DFT results

At the DFT (r2SCAN) level, C_N (site 4 of 8) in Ge3Si3N8 (space group Pm) (1 of 16 replaced) shows a net spin moment of the cell of 0.999 μB and a largest spin moment on one atom of 0.420 μB.
According to optB88-vdW, Ag_Si in TiSiO4 (space group I-4) (1 of 4 replaced) has a net spin moment of the cell of 0.999 μB and a largest spin moment on one atom of 0.136 μB.